According to G0W0+BSE, 8H-SiC ([11-20]–[1-100] shear strain: +5.4%) has a median optical transition energy of 7.392 eV.
At the r²SCAN level, ordered Al0.8Ga0.2P (I-4) (cell parameters taken from Al4GaAs5) shows a computed bandgap of 2.10 eV.